First-principles data

crystal  space group  system  method  density of states within about 0.4 eV of the Fermi level [states/eV per atom]  spin polarisation near the Fermi level [%]  net spin moment of the cell [μB]  largest spin moment on one atom [μB]
Ti4Co7Ge6  Im-3m, #229  Au_Co defect (4-fold site), with 14.3% gold  PBE  0.772  20.70  2.632  0.629